Computed values

When a sheet of Pt4Se5S3 is calculated with SevenNet-l3i5 (machine-learned potential) (remark: doubtful: the cell and its end members may not have kept one structure), the E_mix (reference: PtS2 and PtSe2 sheets of the same type) is 3.480 meV per atom.
When an atomically thin sheet of Pt2SSe3 is calculated with SevenNet-l3i5 (machine-learned potential) (remark: doubtful: the cell and its end members may not have kept one structure), the E_mix (reference: PtS2 and PtSe2 sheets of the same type) is 2.099 meV per atom.